Calculated properties

| Crystal | Case | Method | Remark | Result |
|---|---|---|---|---|
| amorphous HfO2 with 6.7 OH per 100 Å² of surface | reaction Hf(NMe2)4 → HfC8H24N4(H)* (in which the surface's O-H bond parts, with what it took from the surface in brackets; Hf(NMe2)4 = tetrakis(dimethylamido)hafnium) at a full inhibitor layer of (3-aminopropyl)triethoxysilane (bound by APTES + H* → SiC7H18NO2* + C2H6O; 1.7 per nm²), less one molecule per cell,, cell footprint 1.19 nm², gas pressure set to 10 Pa | transition-state theory on r2SCAN+rVV10 | not checked against measurements; from a constrained structure, not a true saddle; one patch of a glass that a learned potential made; the reference layer relaxed to a lower form; with estimated vibrations | log10 of the prefactor of the reaction from the adsorbed state in s⁻¹ at 250 °C 13.1; log k (base 10, k in s⁻¹) for the surface reaction from the adsorbed state at 250 °C 9.0 |
| amorphous Al2O3 with 7.2 OH per 100 Å² of surface | reaction [C6H5O3P]H* + MoCl5 → [C6H5O3P]MoCl4* + HCl at a full inhibitor layer of phenylphosphonic acid (bound by PhPO3H2 + OH* → PC6H6O3* + H2O; 3.6 per nm²), less one molecule per cell,, cell footprint 1.11 nm², gas pressure set to 10 Pa | transition-state theory on rev-vdW-DF2//r2SCAN+rVV10 | not checked against measurements; an unconfirmed saddle; one patch of a glass that a learned potential made; the reference layer relaxed to a lower form; the slab has a lower form; with estimated vibrations | log k (base 10, k in s⁻¹) for the surface reaction from the adsorbed state at 400 °C -0.7 |
| clean Ru(0001) | reaction Cu(dmap)2 → C10H23CuN2O2* + H* (by C-H scission; Cu(dmap)2 = bis(1-dimethylamino-2-propoxo)copper), cell footprint 1.57 nm², gas pressure set to 10 Pa | transition-state theory on rev-vdW-DF2//r2SCAN+rVV10 | this method missed its lab check on sticking probabilities; other bonds change too; the adsorbed molecule has a nearly broken bond | Arrhenius activation energy of the reaction from the adsorbed state at 250 °C 0.61 eV; log k (base 10, k in s⁻¹) for the surface reaction from the adsorbed state at 250 °C 6.7 |
| amorphous MoO3, OH coverage 4.1 nm⁻² (native MoOx model) | tricarbonyl(trimethylenemethane)ruthenium adsorbed on a full inhibitor layer of pyridine (bound by pyridine → C5H4N* + H*; 2.0 per nm²), 1.46 nm² supercell | transition-state theory on r2SCAN+rVV10 | not checked against measurements; a structure isn't fully relaxed; one patch of a glass that a learned potential made; with estimated vibrations | activation energy for molecular desorption from the Arrhenius equation at 250 °C 0.77 eV; log10(ν_des / s⁻¹) for desorption of the intact molecule at 250 °C 17.6; common logarithm of k_des in s⁻¹ for the molecularly adsorbed species leaving intact at 150 °C 8.3; common logarithm of k_des in s⁻¹ for the molecularly adsorbed species leaving intact at 250 °C 10.1; common logarithm of k_des in s⁻¹ for the molecularly adsorbed species leaving intact at 350 °C 11.3 |
| clean W(110) | MoOCl4 adsorbed on a full inhibitor layer of aniline (bound by aniline → C6H6N* + ½ H2; 2.7 per nm²), less one molecule per cell,, cell footprint 1.48 nm², gas pressure set to 10 Pa | transition-state theory on rev-vdW-DF2//r2SCAN+rVV10 | not checked against measurements; its electronic state is in doubt; with estimated vibrations | log10(θ) at adsorption-desorption equilibrium for the intact molecule, 400 °C, reactions ignored 0.0 |
| amorphous Si3N4, surface groups: 4.3 NH2/nm² + 4.3 NH/nm² | reaction N-H* + Cu(hfac)2 → N-Cu(hfac)* + Hhfac (Cu(hfac)2 = bis(hexafluoroacetylacetonato)copper), 2.33 nm² supercell | HSE06-D3(BJ)//r2SCAN+rVV10 | r2SCAN+rVV10 missed its lab check on barriers; a lower, reacted state exists; an unconfirmed saddle; its edge-sharing tetrahedra may be unusually reactive; one patch of a glass that a learned potential made; the saddle may be that of another motion; the slab has a lower form | ΔE‡ (from the adsorbed state) 1.46 eV |
| clean TiN(100) surface | Mo(CO)6 adsorbed, 1.16 nm² supercell | r2SCAN+rVV10 | - | minimum interatomic distance between C of the adsorbed molecule and Ti of the substrate surface 2.12 Å; minimum interatomic distance between O of the adsorbed molecule and Ti of the substrate surface 2.11 Å; largest Mo-C bond stretch on adsorption 9 %; net Bader charge on the adsorbed molecule -1.31 e |
| amorphous SiO2 with 4.1 OH per nm² | reaction O-H* + Ru(tmm)(CO)3 → O-Ru(CO)3(tmm·H)* (Ru(tmm)(CO)3 = tricarbonyl(trimethylenemethane)ruthenium) at a full inhibitor layer of (dimethylamino)dimethyl(octyl)silane (bound by SiMe2(nOct)(NMe2) + H* → SiC10H23* + C2H7N; 2.8 per nm²), less one molecule per cell,, 1.45 nm² cell | optB88-vdW//r2SCAN+rVV10 | not checked against measurements; one patch of a glass that a learned potential made; the reference layer relaxed to a lower form; the slab has a lower form | transition-state level, with the zero of energy at the separated reactants 0.70 eV; ΔE‡ (from the adsorbed state) 1.65 eV; ΔE‡ shift of the TS level by the inhibitor (inhibited − uninhibited, best site on each) 0.80 eV; reaction energy to the adsorbed products, relative to the separated reactants -0.66 eV |
| clean Cu(111) | reaction [C4H7O2]* + Ru(EtCp)2 → EtCp* + [C4H7O2]Ru(EtCp)* (Ru(EtCp)2 = bis(ethylcyclopentadienyl)ruthenium) at a full inhibitor layer of butanoic acid (bound by nPrCOOH → C4H7O2* + ½ H2; 6.1 per nm²), less one molecule per cell,, 1.48 nm² supercell | rev-vdW-DF2//r2SCAN+rVV10 | not checked against measurements; a surface atom is drawn up, over an unknown barrier; from a constrained structure, not a true saddle | transition-state level, with the zero of energy at the separated reactants 5.44 eV; ΔE‡ (from the adsorbed state) 5.91 eV |
| amorphous Ta2O5 with adsorbed O-Mo(PhEt)(PhEt·H)* (OH density 4.7 per nm²) from the addition of bis(ethylbenzene)molybdenum to O-H* with no gas-phase byproduct | reaction Mo(PhEt)(PhEt·H)* + H2 → MoH(PhEt)(PhEt·H)* + H* (with that H on an atom that held the fragment), 1.27 nm² supercell | optB88-vdW//r2SCAN+rVV10 | not checked against measurements; one patch of a glass that a learned potential made; the precursor's own reaction is doubtful; the reference surface isn't in its lowest form; the slab has a lower form; the surface rearranged as it relaxed | reaction energy to the adsorbed products, relative to the separated reactants 1.07 eV |
| bare Rh(111) | HfCl4 adsorbed on a full inhibitor layer of aniline (bound by aniline → C6H6N* + ½ H2; 3.0 per nm²), 0.99 nm² cell | transition-state theory on r2SCAN+rVV10 | not checked against measurements; r2SCAN+rVV10's magnetism here may be an artefact; with estimated vibrations | activation energy for molecular desorption from the Arrhenius equation at 250 °C 1.00 eV; log10(ν_des / s⁻¹) for desorption of the intact molecule at 250 °C 17.5; common logarithm of k_des in s⁻¹ for the molecularly adsorbed species leaving intact at 150 °C 5.6; common logarithm of k_des in s⁻¹ for the molecularly adsorbed species leaving intact at 250 °C 7.9; common logarithm of k_des in s⁻¹ for the molecularly adsorbed species leaving intact at 350 °C 9.4 |
| clean Co(0001) | reaction [C4H9O3P]H* + MoCl5 → [C4H9O3P]MoCl4* + HCl at a full inhibitor layer of butylphosphonic acid (bound by BuPO3H2 → PC4H10O3* + ½ H2; 5.4 per nm²), cell footprint 1.47 nm², gas pressure set to 10 Pa | transition-state theory on rev-vdW-DF2//r2SCAN+rVV10 | not checked against measurements; from a constrained structure, not a true saddle; the adsorbed precursor is ionized, so this holds only at about one per cell; the final products' energy is unknown; with estimated vibrations | log10 of the site-normalized net reaction rate in s⁻¹ at 250 °C, with competing channels neglected -44.9; log10 of the site-normalized net reaction rate in s⁻¹ at 400 °C, with competing channels neglected -35.1; log10 of the site-normalized net reaction rate in s⁻¹ at 550 °C, with competing channels neglected -28.8 |